Simulation summary

When Cs₄Na₂ScGaF₁₂ (R3̄m, no. 166) is calculated with DFT (r2SCAN), the mean Bader charge on cesium atoms is 0.92 e, the mean Bader charge on sodium atoms is 0.90 e, the mean Bader charge on scandium atoms is 2.23 e, the mean Bader charge on gallium atoms is 2.16 e and the mean Bader charge on fluorine atoms is -0.82 e.
We ran DFT (r2SCAN) on intermetallic RhPt₂Ga₈ (C2/m, no. 12) and found that its mean Bader charge on rhodium atoms is -0.82 e, its mean Bader charge on platinum atoms is -1.16 e and its mean Bader charge on gallium atoms is 0.39 e.
When Cu₃Ni₄ZrO₁₂ (copper nickel zirconium oxide) (Im3̄, no. 204) is calculated with r2SCAN+U, the mean Bader charge on copper atoms is 1.25 e, the mean Bader charge on nickel atoms is 1.48 e, the mean Bader charge on zirconium atoms is 2.65 e and the mean Bader charge on oxygen atoms is -1.03 e.
We ran r2SCAN+U on NaIn2UBr6 (R3) and found that its mean Bader charge on sodium atoms is 0.88 e, its mean Bader charge on indium atoms is 0.75 e, its mean Bader charge on uranium atoms is 2.02 e and its mean Bader charge on bromine atoms is -0.74 e.
We ran DFT (r2SCAN) on intermetallic YAg₂Zn₄ (I4/mmm, no. 139) and found that its mean Bader charge on yttrium atoms is 1.64 e, its mean Bader charge on silver atoms is -0.38 e and its mean Bader charge on zinc atoms is -0.22 e.
When C₁₂H₁₂O₃ (P1̄, no. 2) is calculated with r2SCAN+rVV10, the mean Bader charge on carbon atoms is 0.19 e, the mean Bader charge on hydrogen atoms is 0.10 e and the mean Bader charge on oxygen atoms is -1.18 e.
We ran DFT (r2SCAN) on uranium oxide selenide (UOSe) (P4/nmm, no. 129) and found that its mean Bader charge on uranium atoms is 2.32 e, its mean Bader charge on oxygen atoms is -1.29 e and its mean Bader charge on selenium atoms is -1.03 e.
When intermetallic MnPtAl (P6₃/mmc, no. 194) is calculated with DFT (r2SCAN), the mean Bader charge on manganese atoms is 0.76 e, the mean Bader charge on platinum atoms is -2.67 e and the mean Bader charge on aluminum atoms is 1.92 e.
When ScIrSn (P63/mmc) is calculated with DFT (r2SCAN), the mean Bader charge on scandium atoms is 1.58 e, the mean Bader charge on iridium atoms is -1.73 e and the mean Bader charge on tin atoms is 0.16 e.
We ran DFT (r2SCAN) on Zr₄Al₂S (zirconium aluminum sulfide) (C2/m, no. 12) and found that its mean Bader charge on zirconium atoms is 1.06 e, its mean Bader charge on aluminum atoms is -1.24 e and its mean Bader charge on sulfur atoms is -1.76 e.
We ran r2SCAN+U on NaUBr₆ (sodium uranium bromide) (C2, no. 5) and found that its mean Bader charge on sodium atoms is 0.88 e, its mean Bader charge on uranium atoms is 2.31 e and its mean Bader charge on bromine atoms is -0.53 e.
We ran r2SCAN+rVV10 on Sr₂RhAs (strontium rhodium arsenide) (Amm2, no. 38) and found that its mean Bader charge on strontium atoms is 1.30 e, its mean Bader charge on rhodium atoms is -1.27 e and its mean Bader charge on arsenic atoms is -1.33 e.